FeOCl-type ZrNI: calculated and measured properties

### Density
| source | value | notes |
|---|---|---|
| measured | 5.31 g/cm³ | FeOCl type, X-ray density, X-ray powder diffraction |
| r²SCAN+rVV10 | 5.3 g/cm³ | calculated |
| r²SCAN+D4 | 5.22 g/cm³ | calculated |
| PBE+D3(BJ) | 5.374 g/cm³ | calculated |
| vdW-DF3-opt2 | 5.34 g/cm³ | calculated |
| r²SCAN+D3(BJ) | 5.291 g/cm³ | calculated |
| rev-vdW-DF2 | 5.29 g/cm³ | calculated |
| vdW-DF-cx | 5.36 g/cm³ | calculated |
| HSE06+D3 | 5.215 g/cm³ | calculated |
| r2SCAN meta-GGA | 5.09 g/cm³ | calculated |
| r²SCANh | 5.11 g/cm³ | calculated |
| r²SCAN+D3 | 5.29 g/cm³ | calculated |